Formula  Space group  Case  Method  Result
C40 TaSi2  P6422  +0.75% biaxial strain in the (0001) plane  SCAN  electronic DOS in a window of about ±0.2 eV centered on the Fermi energy 0.330 states/eV per atom
TaCoCu4  F-43m  -  MACE-MPA-0 (machine-learned potential)  polycrystalline longitudinal elastic wave velocity vl 5.195 km/s; transverse elastic wave velocity in the polycrystal 2.673 km/s; Debye temperature ΘD from the average sound velocity 386.1 K